DFT results

When Ca3PbSe4 (Cmmm) is calculated with r2SCAN+rVV10, the E_above_hull is 19 meV per atom, the atomisation energy per atom is 4.47 eV atom⁻¹, the mass per unit volume is 4.99 g cm⁻³ and the ΔHf (incl. SOC) is -1.870 eV atom⁻¹.